Q: What does HSE06-D3(BJ)//r²SCAN+rVV10 give for the etch step (*N)2(*NH)SiBr + HF(g) → (*N)2SiBrF···*NH2 (HF adding across the Si-N back bond (to *NH)) on β-Si3N4(0001) with 6.0 NH2 and 6.0 NH per nm² (1.50 nm² cell) (remark: not checked against measurements)?
A: The initial-state adsorption energy Ead (negative for binding) is -0.76 eV.

Q: What does DD-PBE0 on HSE06 geometries give for a hydrogen interstitial complexed with calcium incorporated on the aluminum sublattice in alpha-aluminum oxide (charge +2, spin 1, about C1 symmetry, nucleus: Al with 6 O at 1.80 to 2.12 Å, 5.85 Å from the atom with the most spin) (remark: the isotropic part lacks core polarization)?
A: The a_iso(²⁷Al) is -13.7 MHz and the axial part b of the aluminum-27 hyperfine interaction (A∥ = A_iso + 2b) is 0.34 MHz.

Q: What does PBEsol ΔSCF on r²SCAN+rVV10 geometries give for a C atom (bonded to 3 H and N; one of 8 alike) of intact adsorbed Ti(NMe2)4 on clean Si(100)-p(2×2) surface with asymmetric dimers (coverage 0.85 × 10¹⁴ cm⁻²) (remark: not checked against measurements; partly dissociated, with a bond stretched by over 18%)?
A: The C 1s BE shift, ref. C bonded to 3 H and N in gaseous Ti(NMe2)4, averaged over 8 such atoms is -0.25 eV.

Q: What does r2SCAN meta-GGA give for the Si vacancy (V_Si) near the SiO2/4H-SiC(1-100) interface (1.9 Å inside the 4H-SiC as measured from interface 1, site with 4 bonds to C) (remark: one site in one model; a metastable level in HSE06; the same calculation in HSE06 missed its lab check)?
A: The -1/-2 trap level above the valence band edge of 4H-SiC is 2.04 eV.

Task: estimate the RPBE//rev-vdW-DF2 result for the reaction HCHO* → CH2* + O* on Rh(111) precovered with 1.9 (Cp) per nm² (1.57 nm² cell) (remark: not checked against measurements).
Answer: reaction energy with each species adsorbed separately -0.14 eV

Q: What does r2SCAN meta-GGA give for layered hexagonal AlN alloyed with Li and P (4.17% and 4.17% of the cation sublattice, respectively), flat layers imposed (0 GPa, Al44Li2P2N48 quasirandom supercell, single configuration) (remark: not checked against measurements)?
A: The lattice parameter a is 3.286 Å and the lattice parameter c is 4.136 Å.

Task: estimate the r²SCAN+rVV10 result for the band of the antisymmetric deformation of CH3 bonded to N (the lower in wavenumber of 2 such; one mode per cell) at the reacting site after the step SiMe3* → SiMe2* + Me* (earlier: SiMe3(NMe2) dissociates at its bond to NMe2) on uncovered (111) face of iridium (A_cell = 1.0 nm²) (remark: not checked against measurements; the product may have lower forms).
Answer: infrared intensity I⊥ (per cell, field perpendicular to the surface plane) 0.0 km/mol

Task: estimate the r2SCAN meta-GGA result for Bi solute in tantalum hemicarbide (P-3m1) (chemical potentials bounded by the elemental phases or spontaneous vacancy formation, competing compounds not considered) (remark: this method missed its lab check).
Answer: activation energy for Ta-vacancy-mediated diffusion at equilibrium under Ta-rich conditions, referenced to the most stable site 8.20 eV and equilibrium activation energy for diffusion by the Ta vacancy mechanism, relative to its most stable site (C-rich limit) 7.10 eV

Task: estimate the harmonic transition-state theory on RPBE//rev-vdW-DF2 result for *Mo(CH2CHCH2)4 → *Mo(CH2CHCH2)3(CH2CHCH) + *H on NH*-precovered Mo(110), 9.1 NH* nm⁻² (lateral cell area: 1.75 nm²) (remark: the layer has a lower arrangement that the search missed; the layer rearranges into a higher form than its reference, and a lower one may exist; a lower path may have been missed; any barrier to entering the layer is left out; may be too fast, as any rise to the separated fragments isn't counted).
Answer: log10 of the reactive sticking coefficient at 300 °C, neglecting site blocking by the layer -20.5

Task: estimate the HSE06 (partly with r²SCAN force constants) + T-matrix and Boltzmann transport result for magnesium incorporated on the gallium sublattice in indium gallium zinc oxide (R3m) (ordered model, q = -1, n_def = 1×10²⁰ cm⁻³, without phonon-carrier scattering) (remark: the same calculation in r2SCAN missed its lab check on dopants that give free carriers; the defect's scattering is probably a little low; the real, disordered material conducts heat much less well).
Answer: lattice contribution to the thermal conductivity in the c direction at room temperature 17.3 W/m·K

Task: estimate the HSE06 on r²SCAN geometries result for an In atom (bonded to 6 O; 3.81 Å from the defect) at an O vacancy holding two H (charge 0; as two H on metals; the missing O was bonded to 2 In and 2 Zn; nearest metals In at 2.1 Å, Zn at 2.2 Å, Zn at 2.4 Å, In at 2.8 Å and Zn at 3.0 Å) in In-Zn-O in the amorphous phase (In:Zn at. ratio 1:2) (remark: such values missed their lab check, which had only other elements; a learned potential made the glass; includes a lasting rearrangement of the glass).
Answer: quadrupole coupling constant C_Q of ¹¹⁵In -195 MHz

Q: What does HSE06 hybrid DFT give for a vacancy on the carbon sublattice complexed with germanium incorporated on the silicon sublattice in 4H-silicon carbide (P63mc) (hexagonal Si site plus cubic (k) C site, M(q = -1) = 1 μ_B, M(q = -2) = 0 μ_B) (remark: such energies were too low in their lab check)?
A: The vertical defect-to-conduction-band transition energy, initial charge -2 is 1.00 eV and the vertical luminescence energy for valence-band hole capture, initial defect charge -2 is 2.14 eV.

Task: estimate the LC-ωPBE-D3(BJ)/SMD//B3LYP-D4 result for the aqueous cleavage of the Si-O bond of Si(OH)3-OPO(OH)2 (a cluster model of phosphosilicate glass) by HF (3 further explicit waters, etchant at 1 mol/L, associative path) (remark: this method missed its lab check).
Answer: ΔGIM relative to the sum of the isolated reactants (adduct intermediate, T = 25 °C) -20.8 kJ mol⁻¹

Q: What does LC-ωPBE-D3(BJ)/SMD//B3LYP-D4 give for cleavage of the Si–Sb bond between SiF3 and SbH2 by HF2⁻ (aq), cluster model of antimony-doped Si (microsolvated by 3 extra waters, 1 mol/L etchant, associative route) (remark: this method missed its lab check)?
A: The ΔG_TS4 relative to the sum of the isolated reactants (H transfer, T = 25 °C) is -2.5 kJ mol⁻¹ and the ΔG of the product complex vs. separated reactants (25 °C) is -112.9 kJ mol⁻¹.

Q: What does r2SCAN meta-GGA give for a vacancy on the indium sublattice complexed with tellurium incorporated on the arsenic sublattice in CuAu-type InGaAs2 (ordered alloy, ground-state structure in each charge state) (remark: one charge would lose its carrier to a band; not checked against measurements)?
A: The transition level ε(2-/-) measured from the VBM is 0.32 eV, the pressure coefficient of the (-1/-2) charge transition level with respect to the valence band edge is 2 meV/GPa and the d[EC − ε(-1/-2)]/dP is 94 meV/GPa.

Q: What does HSE06 hybrid DFT give for B on Si's site next to Mg on Si's site in α-quartz SiO2 (P3221) (in its lowest form at each charge) (remark: the supercell may bias an open shell's anisotropy; not checked against measurements)?
A: The E_f(strained) − E_f(unstrained) for q = -2 at EF = E_VBM, hydrostatic ΔV/V0 = -1.5% is 20 meV, the E_f(strained) − E_f(unstrained) for q = -2 at EF = E_VBM, hydrostatic ΔV/V0 = +1.5% is -25 meV, the E_form(ε_biax = -2%) − E_form(ε_biax = 0), (001) plane, q = -2, EF = EV is 60 meV, the E_form(ε_biax = +2%) − E_form(ε_biax = 0), (001) plane, q = -2, EF = EV is -122 meV, the strain-induced shift in formation energy for the lowest-energy defect orientation, uniaxial stress along [100], -1% strain, q = -2, EF = E_VBM is -25 meV and the strain-induced shift in formation energy for the lowest-energy defect orientation, uniaxial stress along [100], +1% strain, q = -2, EF = E_VBM is -78 meV.